1. orthorhombic Ir₂PtKO₆ in Cmmm: DFT-PBEsol bulk modulus 203 GPa
2. tetragonal Sn₂Ta₅Ge in I4/mcm: r2SCAN+rVV10 formation energy -0.16 eV/atom